formula	space group	system	functional	remark	result
Bi diffusion along the Σ11 [11̄0] symmetric tilt boundary with a (113) boundary plane in fcc Rh	-	-	r2SCAN	this method missed its lab check	activation energy Q for diffusion parallel to [11̄0], incl. any defect formation 2.30 eV; activation energy Q for diffusion parallel to [332̄], incl. any defect formation 2.98 eV; activation energy in the easiest direction minus the bulk value -0.88 eV; Q_gb,min − Q_bulk + E_seg -1.39 eV
wurtzite aluminium nitride	-	Ca substitutional on Al paired with a Ti substitutional on Al, charge -1, spin 1/2, about Cs symmetry, nucleus: Al with 4 N at 1.86 to 1.90 Å, 3.15 Å from the atom with the most spin, mean of 2 alike	r²SCAN on HSE06 geometries	the isotropic part lacks core polarization	a_iso(²⁷Al) 16.2 MHz; axial part b of the aluminum-27 hyperfine interaction (A∥ = A_iso + 2b) 1.08 MHz
H interstitial in amorphous In-Ga-Zn-O (In:Ga:Zn = 3:1:1)	-	E_F at CBM, ½H₂ as reference state, 168-atom structure no. 3	HISS	a learned potential made the glass; the activation energy is too high, to judge by measurements; corrected for the glass's own relaxation	E_form,min + E_mig (long-range), charge +1 0.43 eV
cubic HfN (hafnium(III) nitride)	Fm3̄m, no. 225	Br at an interstitial site, most stable site: Br substituting for N with the N atom pushed out, Br with 4 N and 6 Hf neighbours, N atoms relaxed off their lattice sites, HBr as Br source, H₂ released	r²SCAN+rVV10 on rescaled r²SCAN geometries	not checked against measurements; the small cell strains the interstitial, raising its energy	solution energy without ZPE correction 10.51 eV; ΔE_sol (with r2SCAN ZPE correction) 10.54 eV
triclinic Ge₄SeS₃	P1̄, no. 2	Bi substitutional on S, chemically ordered alloy, 2i site, 3 Ge neighbors, mean bond length 2.43 Å	DD-RSH-CAM	a charge may not be stable; a further charge may be stable; this method missed its lab check	most positive thermodynamically stable charge state 1 e
In-Ga-Zn oxide (amorphous, 2:1:3 metal atomic ratio)	-	O atom (bonded to 2 In, 1 Ga and 1 Zn; 3.35 Å from the defect) at an O vacancy holding one H (charge -1; as H on metal; the missing O was bonded to 2 In and 2 Zn; nearest metals Zn at 1.7 Å, In at 1.8 Å, Zn at 2.0 Å, In at 2.4 Å and In at 3.5 Å)	r2SCAN	not checked against measurements; a learned potential made the glass; it may ionize in a larger cell; metals trap two of the electrons, and in HSE06 such forms are almost never as stable as charge +1; without the cell's charged background, about 0.2 eV higher per unit of positive charge; with the core hole its sign may differ	initial-state ΔBE(O 1s) vs. the O mean in the defect-free film -0.05 eV; ΔE_B(O 1s, initial state) with respect to the same site in the defect-free cell -0.09 eV
monoclinic hafnium(IV) oxide	P2₁/c, no. 14	Al substitutional on Hf paired with an In substitutional on Hf, charge -2, atom: Al with 6 O at 1.85 to 2.12 Å, part of the defect	r²SCAN ΔSCF	such values missed their lab check, which had only other elements	Al 2p core-level binding energy shift relative to substitutional Al on the Hf site in charge state -1 -0.40 eV; initial-state contribution to the Al 2p core-level shift relative to substitutional Al on the Hf site in charge state -1 -0.41 eV; final-state screening term in ΔE_B(Al 2p) relative to Al_Hf(q = -1) 0.01 eV
α-quartz silicon(IV) oxide	-	S substitutional on O paired with a Sn substitutional on Si, spin-polarized, total moment 1 μB at charge state +3 and 0 μB at charge state +2, not the lowest-energy structure but a metastable one at charge state +2	r2SCAN	it has rearranged away from the named sites; one charge is never the lowest (negative U); an unsure charge correction; such values missed their lab check	free-to-bound emission linewidth at 0 K (electron capture in charge state +3) 0.58 eV
thermal ALD of NiSi on Ni/Si-terminated NiSi(010) (axes b < a < c) from Ni(acac)2, then SiH3Cl	-	doses: 10 Pa for 2 s then 100 Pa for 10 s, with 5 s purges, acac: acetylacetonate	a mean-field microkinetic model on r²SCAN+rVV10//rev-vdW-DF2 (worse than guessing on published processes)	this model missed its lab check; the precursor already loosens a ligand as it lands; the model has no sink for the precursor's carbon, so any that stays limits growth; saturation is unsure, as dense layers rebuild the surface; no growth of NiSi, with solid SiO2 favoured; that may be false, as this functional puts deposition too far uphill; not yet steady	net growth per cycle (GPC) of Ni at 400 °C 0.00 atoms/nm²; net growth per cycle (GPC) of Si at 400 °C 0.00 atoms/nm²
N penetration into Mo(100)	-	adsorbed nitrogen at 10.1 atoms per nm² (8 per cell), only the most loosely bound atom below the surface, moving from its most favorable site at most 2.15 Å deep to the most favorable one between 2.15 and 4.3 Å deep	rev-vdW-DF2	not checked against measurements	overall energy barrier without zero-point correction 1.85 eV; shift in activation energy due to zero-point vibrations -0.01 eV; pre-exponential factor k_0 of the rate coefficient at 300 °C 5.7e+12 s⁻¹
zincblende gallium monoarsenide	F4̄3m, no. 216	Pt at an interstitial site, net charge 0 e	r2SCAN	such values missed their lab check, which had only other elements; one k-point can split like atoms by about 0.3 eV	initial-state chemical shift of the Ga 2p binding energy with respect to the defect-free host, averaged over 3 atoms located 2.5 Å from the center of the defect -0.11 eV; Ga 2p binding energy shift relative to defect-free bulk in the initial-state approximation (single atom 3.6 Å from the defect centre) 0.08 eV; initial-state chemical shift of the Ga 2p binding energy with respect to the defect-free host, averaged over 3 atoms located 3.7 Å from the center of the defect -0.09 eV
hydrogen-terminated silicon (100)-(2×1) with singly capped dimer atoms and 5.1 × 10¹⁴ cm⁻² of iodine in place of hydrogen	-	recoil ejection of I from the surface, I recoil perpendicular to and away from the surface, outermost site, 1 I–Si surface bond, cell area 1.18 nm², 0 K	r²SCAN+rVV10 on r²SCAN geometries	the same calculation in r2SCAN missed its lab check on differences between elements' cohesive energies	ΔE for removal of neutral I to infinity (all atoms frozen) 3.11 eV
bare θ-TaN(0001), ending in Ta	-	recoil ejection of N from the surface, 11.13 eV N recoil perpendicular to and away from the surface, site 1.47 Å below the outermost atom, 6 N–Ta surface bonds, cell area 0.89 nm², 0 K, one run	r²SCAN molecular dynamics	-	kinetic energy of the nitrogen atom's motion normal to the surface at 4.48 fs into the trajectory 9.04 eV; kinetic energy of the nitrogen atom's motion normal to the surface at 9.9 fs into the trajectory 5.04 eV; kinetic energy of the nitrogen atom's motion normal to the surface at 15.7 fs into the trajectory 4.29 eV; kinetic energy of the nitrogen atom's motion normal to the surface at 21.99 fs into the trajectory 7.24 eV; kinetic energy of the nitrogen atom's motion normal to the surface at 26.33 fs into the trajectory 8.12 eV; kinetic energy of the nitrogen atom's motion normal to the surface at 31.66 fs into the trajectory 6.14 eV
single Co atom adsorbed on Pt(111) at a biaxial strain of −1.5%	-	-	PBEsol	the same calculation in r2SCAN+rVV10 missed its lab check on metal adatoms	adsorption energy relative to the free atom (negative = bound) -4.387 eV
silicon–silicon bond cleavage of SiH₃–SiH₃ by F⁻ in water, modelling silicon	-	6 additional explicit water molecules, 1 M etchant, associative mechanism	DLPNO-CCSD(T)/CBS//B3LYP-D4 plus ωB97M-V/SMD solvation	this method missed its lab check; in ωB97M-V/SMD it lies below a neighboring minimum, so is no barrier from that side	Gibbs free energy change at 25 °C from the separated reactants to transition state 4 (H-transfer step) 85.1 kJ/mol
free-standing (001) slab of tetragonal (P42/nmc) Hf₀.₅Zr₀.₅O₂ with 6 cation layers	-	+1.5% equibiaxial strain, adsorbate-free, plane-by-plane Hf/Zr alternation, hkl relative to a 3.6 × 3.6 × 5.2 Å cell	HSE06 on r²SCAN+rVV10 geometries	not checked against measurements; it may have no barrier to the lower form; only metastable; the k-mesh can miss a band edge	ionisation energy I (mean of top and bottom faces) 8.23 eV; mean of the top- and bottom-surface EAs 2.79 eV; calculated band gap E_g (counting any surface states) 5.43 eV
MgO	Fm-3m	Ni on Mg's site, charge 0, spin 1, about Oh symmetry, nucleus: Ni with 6 O at 2.11 Å, part of the defect and with the most spin	r²SCAN on HSE06 geometries	not checked against measurements	nickel-61 quadrupolar coupling constant C_Q 0.00 MHz
amorphous ternary oxide containing indium and zinc in a mole ratio of 5 to 1	-	In atom (bonded to 6 O; 3.55 Å from the defect) at an O vacancy (charge +2; the missing O was bonded to 3 In; nearest metals In at 2.3 Å, In at 2.5 Å, In at 3.0 Å, In at 3.6 Å and In at 3.7 Å)	r2SCAN	such values missed their lab check, which had only other elements; a learned potential made the glass; includes a lasting rearrangement of the glass; the sign means little, as η is near 1	¹¹⁵In NQCC (C_Q) -169 MHz; EFG tensor asymmetry 0.96
4H-SiC	P63mc	P on Si's site next to a vacancy of C, on the quasi-cubic site of C and the quasi-cubic site of Si, net spin 0 μB at charge +1 and 1 μB at charge 0, in a metastable form at charge +1	DD-r²SCAN + one-dimensional multiphonon theory with HSE06 coupling	the carrier changes its orbital on the way; from an extrapolated curve; other routes probably dominate; such values missed their lab check badly, and real capture can be far faster	σ_n (direct multiphonon, 300 K, q = +1) 2.7e-18 cm²
ZB indium monophosphide	-	P antisite on the In site, charge +1, spin 1/2, about C3v symmetry, nucleus: In with 4 P at 2.56 Å, 6.46 Å from the atom with the most spin, mean of 3 alike	HSE06	its structure isn't quite that of the measured centre; the isotropic part lacks core polarization	¹¹⁵In isotropic hyperfine constant 42.0 MHz; axial component of the ¹¹⁵In hyperfine tensor, (A∥ − a_iso)/2 2.40 MHz
wurtzite ZnO	P63mc	Cu on Zn's site next to In on Zn's site, charge +1, spin 1/2, about C1 symmetry, nucleus: O with 1 Cu at 1.93 Å and 3 Zn at 1.98 to 1.99 Å, 1.93 Å from the atom with the most spin	HSE06	-	isotropic ¹⁷O hyperfine constant A_iso -37.1 MHz; electron–nuclear dipolar coupling constant T for ¹⁷O (A∥ = A_iso + 2T) -14.4 MHz; ¹⁷O nuclear quadrupole coupling e²Qq/h -1.68 MHz; asymmetry parameter of the electric-field-gradient (EFG) tensor 0.13; net unpaired spin inside the atomic Voronoi polyhedron 0.079 electrons; N_s↑ − N_s↓ in the atom's PAW sphere 0.005 electrons
uncovered (0001) face of ruthenium	-	F atom (bonded to C; F-C 1.35 Å; one of 3 alike) of intact adsorbed hexafluoroacetylacetone (enol), adsorbate coverage of 0.99 per nm²	PBEsol ΔSCF on r²SCAN+rVV10 geometries	not checked against measurements	core-level F 1s binding-energy shift (relative to F bonded to C in gaseous Hhfac, F-C 1.35 Å, after adding the adsorbate-free surface's work function) -2.13 eV
amorphous Al₂O₃ with no surface termination	-	one impact of a neutral 25 eV H atom, at normal incidence, aim 0.1 Å from the highest Al, passing 0.10 Å from Al 0.5 Å beneath the top and 1.69 Å from O at the top, slab at T = 0 K, depths relative to the highest host atom (positive below, negative above)	r²SCAN molecular dynamics	one trajectory, not a mean; a learned potential made the glass	distance from the projectile to the nearest atom at 5.7 fs 1.40 angstrom; distance from the projectile to the nearest atom at 6.7 fs 2.07 angstrom; distance from the projectile to the nearest atom at 7.6 fs 2.70 angstrom; distance from the projectile to the nearest atom at 8.6 fs 3.22 angstrom
AlF₃ (aluminium trifluoride)	-	primary knock-on fluorine atom, α-AlF₃ structure, PKA bonded to 2 Al, 176-atom cell, T = 0 K, PKA direction [0.7 0.3 -1 0.95], 28° off the closest bond direction, path passing 0.8 Å from the F atom 5.0 Å downstream	r²SCAN molecular dynamics	-	max. KE of any other atom (E_PKA = 11.9 eV) 3.3 eV; max. KE of any other atom (E_PKA = 14.3 eV) 4.0 eV; max. KE of any other atom (E_PKA = 17.2 eV) 4.7 eV; max. KE of any other atom (E_PKA = 20.6 eV) 5.7 eV; max. KE of any other atom (E_PKA = 24.8 eV) 6.6 eV; max. KE of any other atom (E_PKA = 29.7 eV) 7.8 eV